Simulation summary

formula & case & functional & remark & result \\
\hline
clean Ge(100)-p(2×2) with buckled dimers & Al atom (in C2H6Al; bonded to 2 C, and to Ge of the surface) of reacted AlMe3 (split into C2H6Al (on Ge) and CH3 (on Ge)), coverage 0.78 per nm² & r²SCAN ΔSCF on r²SCAN+rVV10 geometries & not checked against measurements; other products may be lower & Al 2p3/2 binding energy shift relative to Al bonded to 3 C in gas-phase trimethylaluminum -1.40 eV; initial-state part of the Al 2p3/2 shift (relative to Al bonded to 3 C in gaseous AlMe3) 1.26 eV; final-state (screening) part of the Al 2p3/2 shift (relative to Al bonded to 3 C in gaseous AlMe3) -2.66 eV \\
a-Al2O3 (7.2 F/nm²) & surface Al atom (bonded to F and 3 O; 1.6 Å below the adsorbate-free surface's top heavy atom) beside intact adsorbed AlEt3, coverage 0.90 per nm² & r²SCAN ΔSCF on r²SCAN+rVV10 geometries & its lab check passed, but had no case like this; one small patch, and a learned potential made the glass; the surface is metastable, as it has a lower form; partly dissociated, with a bond stretched by over 18%; a bond of the surface opens & Al 2p3/2 BE shift from the substrate signal -0.08 eV; initial-state part of BE(Al 2p3/2) − BE(substrate Al 2p3/2) -0.43 eV; Al 2p3/2 core-level shift from the substrate line (final-state part only) 0.35 eV \\